First-principles data

Q: What does DFT (PBEsol) give for HfZr3S8 (Pmm2) (remark: doubtful)?
A: The hole effective mass (harmonic mean over directions) is 0.349 m₀.

Q: What does DFT (PBEsol) give for CsRbMgSe2 (P-4m2)?
A: The static dielectric constant is 9.2.

Q: What does HSE06@PBE give for Ca2AsCl (P3m1)?
A: The calculated energy gap is 2.35 eV.

Q: What does PBE+D3(BJ) give for NbWSe4 (P-6m2) (ε_biax = +2.4% in the (0001) plane)?
A: The (0001) out-of-plane strain is -0.809 %.

Q: What does DFT (PBEsol) give for KHgSb (P63mc)?
A: The V/N is 38.7 Å^3/atom.

Task: estimate the PET-OMat-S (machine-learned potential) result for CuPd2AuSn2 (P-3m1) (pressurized to 10 GPa).
Answer: V/N 16.4 Å^3/atom

Task: estimate the GW (G0W0 from PBE) result for cinnabar HgTe.
Answer: calculated energy gap 0.64 eV
When HgTe (zincblende, F-43m) is measured, the band gap is 0.0 eV (298 K, zero-gap, direct).

Q: What does PET-OMat-S (machine-learned potential) give for ScTaPd6 (P4/mmm) (uniaxial [110] strain of +3%)?
A: The strain energy per atom is 8.666 meV/atom and the stress along the uniaxial loading direction (positive for tension) is 5.471 GPa.

Task: estimate the DFT (PBEsol) result for Ge2Bi2Te5 (Cm).
Answer: calculated Eg^dir 0.338 eV

Task: estimate the PET-MAD-S 1.6 (machine-learned potential) result for Cu4InGe (P-6m2) (remark: without LO-TO splitting).
Answer: highest phonon wavenumber at q = 0 (without LO–TO splitting) 233 cm⁻¹

Q: What does DFT (PBE) give for Lu (P63/mmc) (uniaxial [0001] strain of -2.25%)?
A: The N(E) within ~0.2 eV of EF is 1.640 states/eV per atom, the average Fermi velocity is 3.140 10⁵ m/s and the stress along the uniaxial loading direction (positive for tension) is -2.059 GPa.

Task: estimate the DFT (PBE) result for ZrSn3S8 (R-3m).
Answer: length of lattice vector a 7.470 Å, c-axis length 18.25 Å, theoretical density 3.976 g cm⁻³, average nearest-neighbour interatomic distance 2.600 Å, smallest first-neighbour distance of sulfur 2.598 Å and distance from sulfur to the furthest atom in its first coordination sphere 2.607 Å

Q: What does DFT-LDA give for MoTi2Se6 (C2/m)?
A: The N(E) within ~0.2 eV of EF is 0.621 states/eV per atom.

Q: What does r2SCAN meta-GGA give for Si3Sn (P-4m2)?
A: The V/N is 23.4 Å^3/atom.

Task: estimate the DFT (PBE) result for CuZnO2 (P3m1).
Answer: theoretical density 5.525 g cm⁻³, average nearest-neighbour interatomic distance 1.981 Å, length of lattice vector a 3.246 Å, c-axis length 10.60 Å and average distance from the Cu site to its 4 nearest neighbors 1.982 Å

Q: What does DFT (PBEsol) give for rock-salt YAs (Fm-3m) (remark: without LO-TO splitting)?
A: The highest phonon wavenumber at q = 0 (without LO–TO splitting) is 190 cm⁻¹.